Computed values

clean Ge(111)-2×2 adatom surface, reaction AlCl3(g) → AlCl2* + Cl* (dissociative adsorption; AlCl2 goes to the Ge rest atom and Cl to the Ge adatom) at an adatom and the nearest rest atom (bare Ge and bare Ge), 1.66 nm² cell by r2SCAN+rVV10 (remark: the saddle may be that of another motion) => ZPE correction to the activation barrier, relative to the adsorbed state 0.00 eV, ZPE(TS) − ZPE(separated reactants) 0.02 eV
amorphous In-Ga-Zn oxide (In:Ga:Zn = 1:1:2), O atom (bonded to 1 In, 1 Ga and 1 Zn; 3.49 Å from the defect) at interstitial H (charge -1; as a hydroxyl; nearest metals Zn at 2.5 Å, Zn at 2.6 Å, Ga at 2.7 Å, In at 2.9 Å and Zn at 3.0 Å) by r2SCAN meta-GGA (remark: such values missed their lab check; a learned potential made the glass; metals trap two of the electrons, and in HSE06 such forms are almost never as stable as charge +1; includes a lasting rearrangement of the glass) => nuclear quadrupole coupling constant C_Q of ¹⁷O 4.79 MHz, asymmetry parameter of the nuclear quadrupole interaction 0.54